DFT results

At the LDA level, InGaS2 (P4/mmm, no. 123) shows a c33 of 132.7 GPa, a c44 of 23.56 GPa, a VRH Poisson's ratio of 0.334, a polycrystalline longitudinal elastic wave velocity v_l of 4.634 km s⁻¹, a S-wave velocity of the polycrystalline material of 2.313 km s⁻¹ and a θ_D from the mean sound velocity of 288.1 K. According to PBE, RuNbN2 (P4/mmm) has a formation energy from the elements of -0.14 eV per atom.